Calculated properties

Within r2SCAN+rVV10, a (0 1 0) slab of lanthanum zinc titanate [P21/c, monoclinic] (5.6-Å-thick slab) is found to have a surface energy of 1.32 J/m2.

aluminium antimonide [Cmcm, orthorhombic] was studied in HSE06, where its density of states within about 0.4 eV of the Fermi level equals 0.259 states/eV per atom.

Within r2SCAN+SOC, a (11-20) slab of Ti3TaIn2C2 [P3m1, trigonal] (4.7-Å-thick slab) is found to have a work function of 3.86 eV.

A neutral Ga vacancy defect (v_{Ga}) (9-fold site) in Ag6InGa8 [R-3, rhombohedral] (pure-element reservoirs, 30-atom supercell) was studied in r2SCAN (remark: doubtful), where its formation energy equals 0.28 eV.

A nanosheet of TaMoReSe6 [Cm, monoclinic] (thickness 1 layer) was studied in HSE06+D3, where its calculated band gap equals 1.52 eV.

Within PET-OMat-S (machine-learned potential), S substituting for As (S_{As}) (site 3 of 4) in In2Al5P3As4 [R3m, rhombohedral] (1 out of 12) is found to have a substitution energy of -0.24 eV.

Pb substituting for Si (Pb_{Si}) in YCuSi [P4/nmm, tetragonal] (1 out of 8) was studied in PBEsol, where its substitution energy equals 1.08 eV.

Within r2SCAN, a neutral La vacancy defect (v_{La}) in SrLaPt2P2 [P63/mmc, hexagonal] (pure-element reservoirs, 36-atom supercell) is found to have a formation energy of 5.44 eV.

Within HSE06, Au2Ag3 [Fdd2, orthorhombic] (remark: doubtful: it includes the strain energy of another functional's geometry) is found to have a formation energy of -0.01 eV/atom.

Within PET-MAD-S 1.6+D3(BJ) (machine-learned potential), LaYCu2S2Te2 [Pc] is found to have a volume of 22.3 Å³/atom.

Pb substituting for Ge in D019 Fe3Ge [P63/mmc] (1 in 6) was studied in HSE06 (remark: doubtful: the cells may differ in a second way, such as a distortion that only some of them made, so their differences needn't come from the stated change), where its substitution energy equals 1.57 eV.

A neutral Co vacancy defect (v_{Co}) in SrCo2Zn3 [P6/mmm, hexagonal] (36-atom supercell) was studied in PBEsol, where its net spin moment of the cell equals 1.049 μB and its largest spin moment on one atom equals 0.932 μB.

Within vdW-DF3-opt2, a (11-20) slab of BaSc2S3 [P-3m1, trigonal] (7.6-Å-thick slab) is found to have a work function of 2.71 eV.

Within r2SCAN, Al substituting for Ga (Al_{Ga}) (site 2 of 2) in VGa3 [I4/mmm, tetragonal] (1 out of 27) is found to have a lattice constant a of 3.699 Å, a lattice constant c of 8.405 Å, a mean distance from the doped site to its 12 nearest neighbours of 2.731 Å and a change in volume per atom of -0.029 %.

Hf substituting for Ti (Hf_{Ti}) (site 1 of 2) in BaSr2Ti3O9 [P-3m1, trigonal] (1 out of 6) was studied in PET-MAD-S 1.6 (machine-learned potential), where its substitution energy equals -0.78 eV.

The (101) surface of Y2ScCu3 [P4/mmm] (12.7 Å film) was studied in SOGGA, where its work function equals 3.32 eV.

WRu2Pt [P4/mmm, tetragonal] was studied in r2SCAN, where its density of states within about 0.4 eV of the Fermi level equals 0.530 states/eV per atom.

CdGa2SiAs4 [I-42m, tetragonal] was studied in rSCAN, where its calculated band gap equals 0.78 eV.

Within HISS, a neutral H interstitial in V4C3 [Cmmm] (28-atom cell) is found to have a density of states within about 0.4 eV of the Fermi level of 0.391 states/eV per atom.

Within r2SCAN, a (0001) slab of Ca2RuZn6 [P-3m1, trigonal] (17.4-Å-thick slab) is found to have a work function of 3.78 eV.

Within HSE06+D3(BJ), In substituting for Pb (In_{Pb}) in BaPb2C2O6F2 [R-3m, rhombohedral] (1 out of 8) (remark: doubtful: it includes the strain energy of another functional's geometry) is found to have a substitution energy of 1.07 eV.

PdPtSn [P-62m] was studied in r2SCAN+rVV10 (remark: doubtful), where its density of states within about 0.4 eV of the Fermi level equals 0.271 states/eV per atom.

Within r2SCAN, a (1 0 0) slab of CuGe2As3 [Imm2, orthorhombic] (4.0-Å-thick slab) is found to have a surface energy of 0.57 J/m2.

A (1 0 0) slab of Ti2IrSi2 [P4/mbm, tetragonal] (12.2-Å-thick slab) was studied in PBEsol, where its surface energy equals 2.44 J/m2.

Within r2SCAN, Ni2AuZn [P4/mmm, tetragonal] is found to have a density of states within about 0.4 eV of the Fermi level of 0.725 states/eV per atom, a spin polarisation near the Fermi level of -56.67 % and a largest spin moment on one atom of 0.390 μB.

A (1 1 0) slab of Cu3AsTe4 [Pmn21, orthorhombic] (10.9-Å-thick slab) was studied in r2SCAN+SOC, where its density of states within about 0.2 eV of the Fermi level equals 0.519 states/eV per atom.

Within WC, TaVCrCo [I4/mmm, tetragonal] is found to have a net magnetic moment of 0.24 μB/atom.

A neutral Ta vacancy defect (v_{Ta}) in PdTa2Te6 [C2/m, monoclinic] (pure-element reservoirs, 27-atom supercell) was studied in rVV10, where its formation energy equals 2.46 eV.

Within vdW-DF2, the (001) surface of Ag6Al [C2/m] (12.6 Å film) is found to have a work function of 4.20 eV.

Sr3CaPd4P4 [Pmm2] was studied in PBEsol, where its volume equals 20.9 Å³/atom.

Within r2SCAN, Cu9AlIn2 [Immm, orthorhombic] is found to have a formation energy of -0.05 eV/atom.

A neutral C vacancy in Sm3AlC [Pm-3m] (40-atom cell, from the pure elements) was studied in PBEsol, where its formation energy equals -0.99 eV.